Calculated properties

Compound, Symmetry, Case, Functional, Lattice constant a [Å], Lattice constant c [Å], Mean distance from the doped site to its 4 nearest neighbours [Å], Change in volume per atom [%]
HgLi2Br4, "P-42m, tetragonal", "antimony atom occupying a mercury lattice site, 1/4 substitution", r2SCAN, 5.851, 6.125, 2.858, 2.712